Calculated properties

Task: estimate the DFT (r2SCAN) result for HoWO4Cl [C2/m, no. 12].
Answer: volume 17.1 Å³/atom

Q: What does r2SCAN+rVV10 give for HfTi2O6 [C2/m, no. 12]?
A: The volume is 11.3 Å³/atom.

Task: estimate the DFT (r2SCAN) result for ThCoH2 [Cmcm, no. 63].
Answer: volume 12.8 Å³/atom

Task: estimate the r2SCAN+rVV10 result for SrSmCdPSe2 [Pnma, no. 62] (spin polarisation off).
Answer: volume 26.1 Å³/atom

Task: estimate the DFT (r2SCAN) result for Mg3Mn2Te5 [Imm2].
Answer: volume 32.9 Å³/atom

Task: estimate the DFT (r2SCAN) result for Ti4SiN2 [Cmcm, no. 63].
Answer: volume 12.1 Å³/atom

Q: What does r2SCAN+rVV10 give for LiCa2Cl5 [P-1]?
A: The volume is 25.6 Å³/atom.

Q: What does DFT (PBEsol) give for rubidium trichlorostannate [Pnma, no. 62]?
A: The volume is 31.5 Å³/atom.

Q: What does DFT (r2SCAN) give for Ca3Ge4 [Immm, no. 71]?
A: The volume is 23.9 Å³/atom.

Q: What does DFT (r2SCAN) give for CoNi [Pmma, no. 51]?
A: The volume is 10.6 Å³/atom.

Q: What does r2SCAN+rVV10 give for BiSb3Te6 [R-3m, no. 166]?
A: The volume is 33.4 Å³/atom.

Task: estimate the rev-vdW-DF2 result for WMoS4 [Pc, no. 7].
Answer: volume 17.9 Å³/atom